Computed values

crystal; symmetry; system; functional; remark; result
amorphous Ga-Zn oxide (Ga:Zn = 1:5); -; "O atom (bonded to 1 Ga and 3 Zn; 2.98 Å from the defect) at an O vacancy holding one H (charge -1; as H on metal; the missing O was bonded to 4 Zn; nearest metals Zn at 1.4 Å, Zn at 1.6 Å, Zn at 1.8 Å, Zn at 2.2 Å and Zn at 3.6 Å)"; r2SCAN meta-GGA; "such values missed their lab check; a learned potential made the glass; metals trap two of the electrons, and in HSE06 such forms are almost never as stable as charge +1"; "¹⁷O C_Q -3.39 MHz; asymmetry parameter η of the electric field gradient tensor 0.62"
a-In–Ga–Zn–O with cation ratio In:Ga:Zn = 2:2:1; -; "O atom (bonded to 1 In and 2 Ga; 3.41 Å from the defect) at interstitial H (charge +1; as a hydroxyl; nearest metals Ga at 2.4 Å, In at 2.5 Å, Ga at 2.7 Å, Ga at 2.8 Å and In at 3.2 Å)"; r2SCAN meta-GGA; "not checked against measurements; a learned potential made the glass; without the cell's charged background, about 0.2 eV higher per unit of positive charge; with the core hole its sign may differ"; "initial-state ΔBE(O 1s) vs. the O mean in the defect-free film -0.33 eV; initial-state ΔBE(O 1s) vs. the same atom without the defect 0.04 eV"
SiO2(101) (α-cristobalite, single SiOH: 4.9 nm⁻²); -; "Si atom (in C6H16NSi; bonded to N and 2 C, and to O of the surface) of the adsorbed product of the step O-H* + SiMe3(NEt2) → O-SiMe2(NEt2)* + CH4, surface concentration Γ = 0.61 nm⁻²"; PBEsol ΔSCF on r2SCAN+rVV10 geometries; "its lab check passed, but had no case like this; the product may have lower forms"; "BE(Si 2p3/2) relative to E_vac of the surface prior to adsorption (single-line experimental calibration) 106.84 eV; Si 2p3/2 core-level shift with respect to the substrate line -1.56 eV"
bare W(110) slab; -; "surface W atom (bonded to 10 W, and to C and Mo of the adsorbate; level with the adsorbate-free surface's top heavy atom; one of 3 alike) beside reacted Mo(CO)6 (split into C5MoO5 (on W) and CO (on W)), surface concentration Γ = 0.88 nm⁻²"; r2SCAN ΔSCF on r2SCAN+rVV10 geometries; "its lab check passed, but had no case like this; other products may be lower"; "binding energy E_b of the tungsten 4f7/2 level with respect to the Fermi energy after calibration to one experimental line 31.14 eV; W 4f7/2 core-level shift with respect to the substrate line -0.26 eV; initial-state term of ΔE_B(W 4f7/2) relative to the substrate line -0.15 eV; final-state term of ΔE_B(W 4f7/2) relative to the substrate peak -0.11 eV"
hydrogenated amorphous SiCN with 39 atomic percent hydrogen (simulated as Si36N22C28H54); -; reaction Si-H + H2S → Si-SH + H2 of one molecule with one Si-H bond, at one 1.49 Å bond picked as typical, with the attacked Si bonded to H at 1.49, N at 1.74, N at 1.75 and C at 1.88 Å, and the leaving H to 1 Si; PBE0-D3(BJ) on r2SCAN+rVV10 geometries; "the same calculation in r2SCAN+rVV10 missed its lab check on reaction energies; the glass is a bond-switching model"; E(reacted glass) + E(gas-phase by-product) − E(pristine glass) − E(gas-phase reactant) -0.47 eV
a stack of α-In2Se3-type In2S3 (fourfold side down), α-In2Se3-type In2S3 (fourfold side up) and α-In2Se3-type In2S3 (fourfold side down) (bottom to top) in AbBcA BcAaB AbBcA stacking; -; sites lettered from the bottom, anions in capitals; DFT-LDA; not checked against measurements; "lattice const. (fixed to the 1L value) 3.824 Å; potential step (top vacuum minus bottom vacuum) -1535.9 mV; out-of-plane 2D polarisation (positive upwards) -13.599 pC/m"
ZnGaInO4; No. 10; iron replacing gallium (Fe_Ga), Ga and Zn ordered in rows, charge 0, spin 5/2, about Cs symmetry, nucleus: O with 1 Fe at 1.97 Å and 3 In at 2.20 to 2.23 Å, 1.97 Å from the atom with the most spin; r2SCAN on HSE06 geometries; -; "¹⁷O quadrupole coupling constant -0.49 MHz; Voronoi spin population of the atom 0.139 electrons"
Si(100)-(2×1):Br with one Br on each dimer atom; -; etch step (*Si)2(*SiBr)SiBr + Br2(g) → (*Si)2SiBr2 + *SiBr2 (Br2 breaking the Si-Si dimer bond), cell area 1.18 nm²; transition-state theory on r2SCAN+rVV10; "this method missed its lab check on barriers; a lower path may exist"; "common logarithm of the reaction frequency per free site in s⁻¹ at 25 °C, gas supplied at 1 Torr -11.3; common logarithm of the reaction frequency per free site in s⁻¹ at 250 °C, gas supplied at 1 Torr -5.6; common logarithm of the reaction frequency per free site in s⁻¹ at 600 °C, gas supplied at 1 Torr -2.5; log10 of the surface reaction rate constant in s⁻¹ at 25 °C, from the adsorbed state -4.6; log10 of the surface reaction rate constant in s⁻¹ at 250 °C, from the adsorbed state 2.5; log10 of the surface reaction rate constant in s⁻¹ at 600 °C, from the adsorbed state 6.3"
AlTa2C; No. 194; migration of the hydrogen interstitial, in the (001) plane, along the overall fastest direction, excluding tunneling; r2SCAN+rVV10 + harmonic transition-state theory on rescaled r2SCAN geometries and vibrations; not checked against measurements; "log₁₀ D (D in m²/s) at 100 °C -13.4; log₁₀ D (D in m²/s) at 400 °C -10.3; log₁₀ D (D in m²/s) at 800 °C -8.8; Arrhenius activation energy E_a of diffusion at 400 °C 0.52 eV; log10 of the diffusion pre-exponential factor D_0 (m²/s) at 400 °C -6.3"
cubic diamond (C); -; vacancy–vacancy complex (V_C–V_C), ground-state configuration in each charge state; DD-r2SCAN; the spin is unsure; "minimum principal component of the elastic dipole tensor for q = 0 (positive = expansive) -10.4 eV; middle principal value of the elastic dipole tensor P_ij at q = 0 (positive = expands the crystal) 2.8 eV; largest principal value of the elastic dipole tensor in charge state 0 (positive for lattice expansion) 10.7 eV"
a-In–Ga–Zn–O with cation ratio In:Ga:Zn = 3:1:1; -; "In atom (bonded to 6 O; 3.69 Å from the defect) at an O vacancy holding one H (charge +1; as H on metal; the missing O was bonded to 3 In; nearest metals In at 2.0 Å, In at 2.1 Å, In at 2.2 Å, In at 3.2 Å and Ga at 3.6 Å)"; r2SCAN meta-GGA; "such values missed their lab check, which had only other elements; a learned potential made the glass"; "¹¹⁵In NMR quadrupolar coupling parameter C_Q -287 MHz; asymmetry parameter η of the electric field gradient tensor 0.31"
3C-SiC; No. 216; zinc replacing silicon (Zn_Si), ground-state configuration in each charge state; HSE06 hybrid DFT; not checked against measurements; "charge-state -2 relaxation volume, Fermi level pinned to the valence band edge 6.0 Å³; Ω_rel for q = -2 with E_F at the conduction-band minimum 6.8 Å³; formation energy shift per percent of tensile biaxial (001) strain, q = -2, at E_F = E_V -115 meV/%; dE^f/dε under [110] uniaxial tension, charge state -2, E_F = E_V -61 meV/%"